{"formula": "(Mg, Ge) co-doped layered hexagonal AlN with 16.7% Mg and 16.7% Ge on the cation sites, layers held flat", "case": "cell and ions relaxed to zero stress, single Al₃₂Mg₈Ge₈N₄₈ SQS cell", "xc": "HSE06 on r2SCAN+rVV10 geometries", "remark": "this method missed its lab check", "theoretical band gap (counting any defect levels) [eV]": 3.05}
{"formula": "α-cristobalite SiO₂(101) with a single-silanol density of 4.9 nm⁻²", "case": "band of the C-C stretch of CH bonded to two C and Hf (the lower in wavenumber of 2 such; one mode per cell) at the reacting site before the step O-Hf(C5H5)(NMe2)(OH)* + H2O → O-Hf(C5H5)(OH)2* + HNMe2 (earlier: HfCp(NMe2)3 binds at O-H and loses NMe2 as HNMe2, then H2O replaces the grafted group's NMe2 with OH, releasing HNMe2), slab model with a cell area of 1.6 nm²", "xc": "rev-vdW-DF2", "remark": "not checked against measurements", "infrared intensity (per cell, field normal to the surface) [km/mol]": 0.1}
{"formula": "elemental rhodium", "sg": "Fm3̄m", "case": "foreign Co atom on the (111) crystal face, unreconstructed vicinal (332), close-packed B-type steps (triangular microfacet), terrace width 12.3 Å, one Co per 8.0 Å of step length, Co adatom at an hcp terrace site", "xc": "DFT-PBEsol", "height above the unrelaxed terrace [Å]": 1.63, "shortest Co-Rh distance [Å]": 2.32}
{"formula": "Sb", "sg": "R-3m", "case": "cleavage on the (01-12) plane, A7 structure, cut between atomic planes 2.92 Å apart", "xc": "RPBE on rescaled r2SCAN geometries", "remark": "not checked against measurements; may depend on the slab's thickness", "relaxed work of separation (both faces together, in the 1×1 cell) [J/m²]": 0.345}
{"formula": "H at the Σ11 (332)[1-10] symmetric tilt grain boundary in fcc Cu", "case": "interstitial, 0.83 solute atoms per nm²", "xc": "r2SCAN + Landauer transport", "remark": "this method missed its lab check on pure metals' clean boundaries; may not be converged", "specific resistance added to the clean boundary's [fΩ m²]": 0.017, "specific resistance [fΩ m²]": 0.199, "mean electron reflection probability [%]": 18.3, "Landauer conductance per area [×10¹⁵ S/m²]": 0.9166}
{"formula": "amorphous In-Ga-Zn-O (In:Ga:Zn = 3:2:1)", "case": "O atom (bonded to 2 Ga and 2 Zn at 1.88 to 2.11 Å), defect-free, melt-quenched sample 4", "xc": "DFT-r2SCAN", "remark": "such values missed their lab check; a learned potential made the glass", "quadrupole coupling C_Q of ¹⁷O [MHz]": -2.67, "field-gradient asymmetry η": 0.84}
{"formula": "atomic H adsorbed on Al-terminated γ-TiAl(110) precovered with 21.2 F per nm²", "case": "periodic surface cell of 1.37 square nanometres", "xc": "rev-vdW-DF2", "remark": "the surface itself rearranges; the layer rearranges into a lower form than its reference; an adsorbed state may be short-lived; may include a further rebuilding of the surface; the layer is metastable", "net Bader charge on the adsorbate [e]": -0.67, "work function change on adsorption [eV]": 0.25, "highest harmonic wavenumber of the adsorbate [cm-1]": 1979}
{"formula": "reaction Ti(N(CH3)2)2Cl2* + SiCl3* → Ti(N(CH3)2)2Cl* + SiCl4* on Si-terminated C49-TiSi2(021) (axes a < c < b)", "xc": "optB88-vdW//rev-vdW-DF2", "remark": "the same calculation in rev-vdW-DF2 missed its lab check; further bonds break past the saddle", "activation barrier from the separately adsorbed reactants [eV]": 1.18}